W3Au [Pm-3n]
functional: EAM (force field)
volume per atom: 17.1 Å3/atom

Ni3Cu4(1 0 0) slab [C2/m], t_film = 16.1 Å
functional: r2SCAN+rVV10
WF: 4.46 eV

Fe3CoPd4 [C2/m], neutral cobalt vacancy, 32 atoms per supercell
functional: r²SCAN
density of states N(E) averaged over approximately E_F ± 0.4 eV: 0.598 states/eV per atom
electron spin polarization in an energy window around E_F: -57.30 %
net magnetic moment of the simulation cell (spin only): 49.95 Bohr magnetons
largest single-site spin moment (m_max): 3.387 Bohr magnetons

Ta3Se4 [P63/m]
functional: PBEsol
remark: without LO-TO splitting
highest optical phonon frequency at Γ: 263 1/cm

TaNbSn [I4mm], neutral niobium vacancy, 27-atom supercell, referenced to the pure elements
functional: PBEsol
formation enthalpy: 2.46 eV

CuNi3Al6 [Amm2]
functional: HSE06
volume per atom: 12.8 Å3/atom

NpOI [P4/nmm], 2D sheet, thickness 1 layer
functional: LDA+U
conduction band minimum below the vacuum level: 3.55 eV

MoRhPt [I4mm], (110) surface, 9.7 Å film
functional: HSE06
density of states N(E) averaged over approximately E_F ± 0.2 eV: 0.823 states/eV per atom